{"compound": "H-terminated 4H-SiC(0001) (one H per surface Si atom)", "system": "band of the torsion of CH3 bonded to Si (2 modes per cell) at the reacting site after the step Si-H* + SiMe3(NMe2) → Si-SiMe3* + HNMe2, A_cell = 1.0 nm²", "method": "DFT (PBEsol)", "remark": "not checked against measurements; the product may have lower forms; less sure, as it couples to atoms that were held; rough, from few k-points", "in-plane infrared intensity I_x + I_y per cell [km/mol]": 0.9}
{"compound": "a-Al2O3 slab with 7.2 surface OH per nm²", "system": "reaction [C8H17S]* + Mo(CO)6 → [C8H17S]Mo(CO)5* + CO at a full inhibitor layer of 1-octanethiol (bound by OctSH + OH* → C8H17S* + H2O; 4.5 per nm²), lateral cell area 1.11 nm², under 10 Pa of gas", "method": "transition-state theory on HSE06-D3(BJ)//r²SCAN+rVV10", "remark": "not checked against measurements; a higher saddle may lie on the way; an unconfirmed saddle; one patch of a glass that a learned potential made; the slab has a lower form; with estimated vibrations", "Arrhenius activation energy E_a with the adsorbed state as initial state, T = 250 °C [eV]": 2.63, "base-10 logarithm of the unimolecular rate constant from the adsorbed state in s⁻¹ at 250 °C": -13.1, "log10(k_rev/s⁻¹) at 250 °C": 12.7, "log10 of the reactive sticking probability at 250 °C": -26.4}
{"compound": "AuCu3-type LuPt3", "system": "r²SCAN geometry", "method": "HSE06 + Boltzmann transport with a constant mean free path", "remark": "the same calculation in r2SCAN missed its lab check", "295 K Hall concentration (unsigned, from the mean Hall coefficient) [×10²² cm⁻³]": 2.00, "Hall mobility per nm of mean free path at 295 K [cm² V⁻¹ s⁻¹]": 2.81}
{"compound": "Mg substituting for Ga, with H added, near the a-HfO2/a-InGa3Zn2O8 interface", "system": "2.9 Å from interface 1 on the amorphous InGa3Zn2O8 side", "method": "r2SCAN meta-GGA", "remark": "one site in one model; shallow levels aren't counted", "preferred charge state for a Fermi level at the valence band top of amorphous InGa3Zn2O8 [e]": 1, "defect charge state with the Fermi level at the conduction band edge of amorphous InGa3Zn2O8 [e]": 0.00}
{"compound": "polar orthorhombic (Pca21) HfO2", "system": "(111) film at -2% biaxial strain, uniform polarization reversal through the tetragonal structure", "method": "DFT (PBEsol)", "remark": "the same calculation in r2SCAN+rVV10 missed its lab check; real films switch at far lower fields", "forward-switching intrinsic E_c, from the steepest gradient of the energy–polarization path [MV/cm]": 14.6, "E_c (intrinsic, max. path slope, backward) [MV/cm]": 14.5}
{"compound": "SiO2/Ge(001) heterostructure", "system": "int. 1", "method": "r2SCAN meta-GGA", "remark": "one small model of the interface; the same calculation in HSE06 missed its lab check", "VBM difference, Ge minus amorphous SiO2 [eV]": 2.72, "CBO, CBM of a-SiO2 minus CBM of Ge [eV]": 3.38}
{"compound": "α-cristobalite SiO2(101) with 4.9 Q³ silanols/nm²", "system": "C atom (in C4H13N2OZr; bonded to 3 H and N; C-N 1.47 Å; one of 3 alike) of the adsorbed product of the step O-Zr(NMe2)3* + H2O → O-Zr(NMe2)2(OH)* + HNMe2 (earlier: Zr(NMe2)4 binds at O-H and loses NMe2 as HNMe2), adsorbate coverage of 0.61 per nm²", "method": "r²SCAN ΔSCF on r²SCAN+rVV10 geometries", "remark": "its lab check passed, but had no case like this; the product may have lower forms", "C 1s binding energy (referenced to the vacuum level of the adsorbate-free surface, calibrated to one measured line) [eV]": 291.04}
{"compound": "the gas-phase ligand exchange CrO2Cl2 + Al(CH3)3 → CrO2(CH3)Cl + Al(CH3)2Cl", "method": "PBE0-D3(BJ)//ωB97X-D3(BJ)", "remark": "not checked against measurements; a species has a lower, rearranged form", "molar reaction enthalpy Δ_rH at T = 298 K [kJ/mol]": -87.7}
{"compound": "BF3 adsorbed on TiN(111) with a full monolayer of NH at the next N lattice sites", "system": "adsorbed without dissociation, 1.08/nm²", "method": "r²SCAN+rVV10", "remark": "an idealized termination", "shortest bond from adsorbate B to surface N [Å]": 1.59, "N-H(surf)···F hydrogen bond length (shortest, H···F) [Å]": 2.00, "largest change in B–F bond distance upon adsorption [Å]": 0.098}
{"compound": "dissociation of adsorbed HCOOH into adsorbed CHOH and O on Cl-precovered Rh(111) (6.0 Cl atoms per nm²)", "system": "lateral cell area: 1.01 nm²", "method": "rev-vdW-DF2", "breaking O-C bond distance at the TS [Å]": 2.07, "TS imaginary mode frequency with a frozen slab (absolute value) [cm⁻¹]": 289, "net QTAIM charge on the adsorbate in the transition state [e]": -0.44, "zero-point energy correction to the forward activation energy [eV]": -0.06}
{"compound": "[Fe(H2O)6]³⁺(aq) + C2H8N2(aq) ⇌ [Fe(C2H9N2)(OH)(H2O)4]³⁺(aq) + H2O", "system": "ligand, in any protonation state: ethylenediamine", "method": "PBE0-D3(BJ)/SMD//B3LYP-D4 with no outer waters", "remark": "the same calculation in ωB97M-V/SMD missed its lab check; the method's mean absolute error on like measurements is 8.8 log units", "binding constant expressed as log10 K at 25 °C": 20.8}
{"compound": "CoCl2(10-14)", "system": "reaction Co* + 2 Cl* + 2 CH3OH(g) → Co vacancy + Co(OCH3)2(g) + 2 HCl(g) at a top Co atom (originally bonded to 5 Cl), 1.49 nm² cell", "method": "RPBE//r²SCAN+rVV10", "remark": "r2SCAN+rVV10 missed its lab check on which materials etch", "overall ΔE per removed atom [eV]": 2.27}
{"compound": "a-InGaZnO4 (cooling rate 3 K/ps)", "system": "O atom (bonded to 1 In and 2 Ga; 2.92 Å from the defect) at an O vacancy holding two H (charge 0; as two H on metals; the missing O was bonded to 2 In and 1 Ga; nearest metals Ga at 1.9 Å, In at 2.0 Å, In at 2.5 Å, Zn at 3.1 Å and Ga at 3.4 Å)", "method": "LAK on r²SCAN geometries", "remark": "such values missed their lab check; a learned potential made the glass", "C_Q (e²qQ/h) of ¹⁷O [MHz]": 5.99}
{"compound": "aniline adsorbed on bare β-Si3N4(0001)", "system": "coverage 0.67 per nm², intact", "method": "RPA+rSE@PBEsol//r²SCAN+rVV10", "remark": "not checked against measurements; the surface is metastable, as it has a lower form", "binding energy to the surface (negative if bound) [eV]": -4.17}
{"compound": "AuCu3-type LuGa3", "system": "monocrystalline with (001) top facet, current flow in the plane of that facet and normal to [100], zero surface specularity", "method": "r²SCAN + a Boltzmann size-effect model", "remark": "not checked against measurements; its bulk resistivity comes from a calculation that missed its lab check", "ρ(295 K) of a square wire, w = h = 5 nm [uOhm cm]": 31.5, "ρ(295 K) of a square wire, w = h = 10 nm [uOhm cm]": 21.9, "ρ(295 K) of a square wire, w = h = 20 nm [uOhm cm]": 17.0}
{"compound": "amorphous In-Zn-O with In:Zn = 1:1", "system": "mean spectrum of 8 random O atoms, pristine structure from quench run 3, 1 eV line broadening, absolute energy scale set by the measured peak of ZnO", "method": "LAK with a full core hole on r²SCAN geometries", "remark": "such values missed their lab check; a learned potential made the glass", "O K-edge absorption threshold (taken at a cross-section of 0.25 Mb) [eV]": 531.89, "spectral centroid E_c of the oxygen K-edge absorption in the range 528 to 548 eV [eV]": 538.38, "O K-edge XAS peak position (1st of 2 peaks) [eV]": 533.7, "position of the 2nd of 2 oxygen K-edge absorption peaks [eV]": 537.6}